DFT results

According to LDA, Ba-substituted rutile TiO2 (12-f.u. supercell, 1 Ba_Ti, 1 oxygen vacancy) (lowest in energy of the arrangements tried, relaxed to σij = 0, P1 space group, indexed on the ideal rutile cell with a ≤ b) (remark: not checked against measurements; the rutile cell is probably only metastable; the rutile cell is partly reconstructed; the rutile cell can't hold a distortion that may lower it) has a lattice constant a of 4.565 Å, a lattice constant b of 4.702 Å, a lattice constant c of 2.926 Å, a volume per formula unit of 31.36 Å³ and a largest deviation of a cell angle from 90° of 2.4 degrees.
At the r²SCAN+rVV10 level, the band of the Si-O stretch of OH bonded to Si (mixed with the motion of the slab's own bonds; the lower in wavenumber of 2 such; one mode per cell) at the reacting site after the step O-H* + SiMe3(NMe2) → O-SiMe2(NMe2)* + CH4 on amorphous SiO2 surface with 4.1 OH groups per nm² (cell covering 1.5 square nanometres) (remark: one small patch, and a learned potential made the glass; the product may have lower forms) shows a mean length of the stretching bonds of 1.625 Å.
According to r²SCAN on HSE06 geometries, interstitial H next to interstitial H in β-Si3N4 [P63/m] (charge -1, spin 1/2, about Cs symmetry, nucleus: N with 3 Si at 1.71 to 1.75 Å, 1.75 Å from the atom with the most spin, mean of 2 alike, the lower in isotropic coupling's size of 2 such) (remark: this charge is never the stable one) has a quadrupole coupling eQVzz/h of ¹⁴N of -2.31 MHz and a net spin on the atom (in its Voronoi cell) of 0.038 electrons.
According to LAK on r²SCAN geometries, a Zn atom (bonded to 5 O; to 4 O without the defect; 3.72 Å from the defect) at interstitial H (charge -1; as H on metal; nearest metals Zn at 1.6 Å, Zn at 1.6 Å, Zn at 2.6 Å, Zn at 2.8 Å and Zn at 3.5 Å) in gallium zinc oxide (amorphous, 1 Ga per 2 Zn) (remark: such values missed their lab check; a learned potential made the glass; usually not the lowest form at this charge; includes a lasting rearrangement of the glass) has a quadrupole coupling C_Q of ⁶⁷Zn of 41.1 MHz.
According to r²SCAN+rVV10, the etch step *AlCl + HCl(g) → *AlCl-Cl + H (on 1 Cl) (HCl splitting its H-Cl bond) on chlorinated α-Al2O3(0001) surface with 5.1 terminal Cl/nm² and 5.1 bridging OH/nm² (computational cell spanning 1.37 nm² in the surface plane) (remark: not checked against measurements; other bonds change too; the product isn't quite the equation's) has a reverse barrier of 0.55 eV.
At the r²SCAN+rVV10 level, one H2 molecule in porous methylated silica glass (SiCOH) containing two CH3 groups per three Si (modeled by Si27C18O45H54) (static, min.-energy site, 1 cell, d(center–nearest atom) = 2.8 Å in pristine glass, min. contact d(H···H) = 2.78 Å) (remark: the glass is a bond-switching model) shows a Bader charge of the molecule of 0.00 e, a bond length in the molecule of 0.745 Å, a largest displacement of an atom of the glass of 0.10 Å and a strain energy of the glass of 0.00 eV.
According to CCSD(T)//ωB97X-D3(BJ), the gas-phase dissociation GaMe2(NHMe) → GaMe2 + NHMe (remark: not checked against measurements) has a bond dissociation energy at 0 K of 3.79 eV.
According to transition-state theory on PBE0-D3(BJ) with Lindemann falloff, the gas-phase reaction Al(CH3CH(CH2)CH3)Br2 → Al(CH3)Br2 + CH3CHCH2 (remark: the same calculation in ωB97M-V missed its lab check on main-group rates) has a log10 of the rate constant in s⁻¹ (300 °C, in 100 Pa of N2) of -0.5.
At the CCSD(T)//ωB97X-D3(BJ) level, the gas-phase EI fragmentation C2H3 + e⁻ → [CH2C]⁺ + H + 2e⁻ (parent molecule: vinyl radical) (remark: not checked against measurements) shows a thermochemical threshold energy at 0 K of 14.66 eV.
At the HSE06 on r²SCAN geometries level, an O atom (bonded to 4 Zn; to 1 In and 3 Zn without the defect; 2.78 Å from the defect) at interstitial H (charge -1; as a hydroxyl; nearest metals Zn at 2.2 Å, Zn at 2.7 Å, In at 2.7 Å, Zn at 2.7 Å and Zn at 2.8 Å) in amorphous In-Ga-Zn oxide (In:Ga:Zn = 1:1:4) (remark: such values missed their lab check; a learned potential made the glass; it may ionize in a larger cell; metals trap two of the electrons, and in HSE06 such forms are almost never as stable as charge +1) shows a quadrupole coupling C_Q of ¹⁷O of -2.11 MHz.
At the r²SCAN level, an O atom (bonded to 4 In; 3.49 Å from the defect) at interstitial H (charge -1; as a hydroxyl; nearest metals In at 2.6 Å, Ga at 2.7 Å, In at 2.7 Å, In at 3.1 Å and Zn at 3.2 Å) in In-Ga-Zn oxide (amorphous, 10:1:1 metal atomic ratio) (remark: not checked against measurements; a learned potential made the glass; metals trap two of the electrons, and in HSE06 such forms are almost never as stable as charge +1; includes a lasting rearrangement of the glass; without the cell's charged background, about 0.2 eV higher per unit of positive charge; with the core hole its sign may differ) shows an initial-state O 1s binding-energy shift (relative to its element's mean in the defect-free film) of 0.02 eV and an initial-state O 1s binding-energy shift (relative to the same atom without the defect) of 0.05 eV.
At the rev-vdW-DF2 level, Si in place of one Ti atom 2.8 Å below the Si/Ti-terminated C54-TiSi2(131) surface (axis convention a < b < c, Si relaxes away from the substitutional site) (remark: metastable, as a structure with a displaced host atom lies lower) shows a height of Si above the clean surface's top atoms of -1.67 Å, a displacement of Si from the lattice site of 1.35 Å, a distance from Si to the nearest Si of 2.41 Å, a distance from Si to the nearest Ti of 2.44 Å, a Bader charge of Si of -0.27 e and a largest displacement of a host atom of 1.01 Å.
At the r²SCAN ΔSCF on r²SCAN+rVV10 geometries level, a C atom (in C4H12NSi; bonded to 3 H and Si; one of 2 alike) of reacted SiMe2(NMe2)2 (split into C4H12NSi (on Al and N) and C2H6N (on Al)) on bare AlN (10-10) substrate (surface concentration Γ = 1.08 nm⁻²) (remark: its lab check passed, but had no case like this; other products may be lower) shows a core-level C 1s binding energy (from the vacuum level of the adsorbate-free surface, calibrated to one measured line) of 289.02 eV.
At the HISS level, H_i near the pseudomorphic Si0.5Ge0.5/Si(001) interface (0.0 Å into the Si from interface 1, bonded to 1 Ge + 1 Si at charge +1, bonded to 1 Si at charge -1) (remark: one site in one model; a metastable level in HSE06; the same calculation in HSE06 missed its lab check) shows a transition level above valence band of Si0.5Ge0.5 (+1/0) of 0.67 eV and a transition level above valence band of Si0.5Ge0.5 (0/-1) of 0.22 eV.
According to rev-vdW-DF2, the reaction Ru(C2H5)Cp(CO)2* → Ru(C2H5)Cp(CO)* + CO* on Ru(0001) precovered with 1.9 (Cp) per nm² (1.59 nm² of surface per periodic cell) has a Ru-C distance in the transition state (breaking bond) of 2.43 Å, a magnitude of the transition state's imaginary frequency (rigid slab) of 59 cm-1, a net Bader charge on the adsorbate in the transition state of -0.88 e and a zero-point correction to the forward barrier of -0.03 eV.
At the scalar-relativistic r²SCAN level, a two-atom system of uncharged Te and Re in free space (lowest of the calculated electronic states) shows a highest occupied orbital energy (0.9 Å apart) of -3.80 eV, a highest occupied orbital energy (1 Å apart) of -4.13 eV, a highest occupied orbital energy (1.1 Å apart) of -4.05 eV, a highest occupied orbital energy (1.2 Å apart) of -3.88 eV, a highest occupied orbital energy (1.3 Å apart) of -3.85 eV and a highest occupied orbital energy (1.4 Å apart) of -4.47 eV.
According to r²SCAN+rVV10, a neutral Be atom on In's site in mixed-dimer (2×4) reconstruction of clean InP(001) (cell cross-section 2.77 nm² parallel to the surface) (remark: this method missed its lab check) has a segregation energy from the sixth atomic layer to the top atomic layer (negative if favourable) of 0.69 eV, a segregation energy from the sixth atomic layer to the second atomic layer (a fourfold site next to two cations) (negative if favourable) of 0.14 eV, a segregation energy from the sixth atomic layer to the second atomic layer (a threefold site next to one cation) (negative if favourable) of -0.02 eV and a segregation energy from the sixth atomic layer to the fourth atomic layer (negative if favourable) of -0.15 eV.
According to RPBE ΔSCF on r²SCAN+rVV10 geometries, a surface Rh atom (bonded to 9 Rh, and to S of the adsorbate; 0.1 Å above the adsorbate-free surface's top heavy atom) beside reacted H2S (split into S (on Rh) and 2 × H (on Rh)) on pristine rhodium (111) substrate (surface concentration Γ = 1.01 nm⁻²) (remark: other products may be lower) has a core-level Rh 3d5/2 binding energy (from the Fermi level, calibrated to one measured line) of 307.13 eV and a core-level Rh 3d5/2 binding-energy shift (relative to the substrate's own line) of -0.09 eV.
At the r²SCAN level, the N_O-H_i complex in monoclinic HfO2 [P21/c, monoclinic] (+2 charge state, on the oxygen site with 3 hafnium neighbors between 2.04 and 2.14 Å) (remark: such values missed their lab check) shows an initial-state O 1s binding-energy shift from the perfect crystal (one atom 1.7 Å from the defect's centre) of 2.81 eV, an initial-state O 1s binding-energy shift from the perfect crystal (one atom 2.3 Å from the defect's centre) of 0.28 eV, an initial-state O 1s binding-energy shift from the perfect crystal (one atom 2.6 Å from the defect's centre) of 0.46 eV, an initial-state O 1s binding-energy shift from the perfect crystal (mean over 2 atoms 2.7 Å from the defect's centre) of 0.46 eV, an initial-state O 1s binding-energy shift from the perfect crystal (one atom 2.8 Å from the defect's centre) of 0.73 eV and an initial-state O 1s binding-energy shift from the perfect crystal (one atom 3.0 Å from the defect's centre, the 3rd highest in value of 3 sorts there) of 0.32 eV.
At the LC-ωPBE-D3(BJ)/SMD//B3LYP-D4 level, the aqueous cleavage of the In-O bond of In(OH)2(H2O)-OZn(OH)(H2O)2 (a cluster model of an oxide of In, Ga, Zn or Sn, such as IGZO or ITO) by H2O2 (keeping its O-O bond) (3 extra explicit H2O, [etchant] = 1 M, incoming ligand coordinates to the metal first) (remark: this method missed its lab check; the change with temperature is unreliable; the metal has fewer neighbors than in many solids, so may react far more easily than its film; the metal may hold too few waters; ωB97M-V's barriers on metals are below measured ones; forms with a further bridge, which can be much lower, were left out) shows a log10 of the Eyring rate per bond in s⁻¹ (80 °C, 1 mol/L of etchant) of 5.6.
At the PBEsol ΔSCF on HSE06 geometries level, an O atom (bonded to 1 Si at 1.60 Å and 1 Al at 1.71 Å with an angle of 119°; 3.6 Å from the defect's centre; 1.1 Å into the amorphous SiO2 from the interface) at interstitial H (charge -1; 1.5 Å into the amorphous Al2O3 from the interface) in a stack of a-Al2O3/a-SiO2 stack (remark: atoms' shifts narrowly missed their lab check; one small model of the interface) shows a core-level O 1s binding-energy shift (relative to the same atom without the defect) of -0.58 eV, an initial-state part of the O 1s shift (relative to the same atom without the defect) of -0.57 eV and a final-state (screening) part of the O 1s shift (relative to the same atom without the defect) of -0.01 eV.
At the r²SCAN+rVV10 on rev-vdW-DF2 geometries level, an ordered monolayer of the carboxylic acid C7H6O2 (R-COOH → RCOO* + H*, R = phenyl, H* on a surface anion) on anatase-type TiO2 with a clean exposed (101) plane (remark: not checked against measurements; a small difference, which magnifies errors) shows a reaction energy per added molecule (on going from 2.58 to 3.45 per nm², negative if favourable) of -1.8 eV.
According to LAK on r²SCAN geometries, In2O3 (cubic, Ia-3) with 6.25% Sb occupancy of the In sublattice (1.9×10²¹ cm⁻³) (neutral impurity under periodic boundary conditions, site surrounded by 6 O, cell held at the undoped r2SCAN lattice, without spin-orbit coupling) (remark: not checked against measurements; the conduction band edge is ill-defined) has a shift on doping of the lowest level into which the conduction band edge splits of -0.646 eV, a spectral weight of the lowest level into which the conduction band edge splits of 76 %, a shift on doping of the second-lowest level into which the conduction band edge splits of 1.461 eV and a spectral weight of the second-lowest level into which the conduction band edge splits of 22 %.
According to r²SCAN-D4/SMD//B3LYP-D4 with no outer waters and a literature proton hydration energy, the solution-phase equilibrium [Te(OH)3(H2O)2]⁺ ⇄ [TeO(OH)2(H2O)] + H⁺ + H2O (solvent: water) (remark: the same calculation in ωB97M-V/SMD missed its lab check; the method's mean absolute error on like measurements is 4.0 log units) has a pKa at 25 °C of 1.3.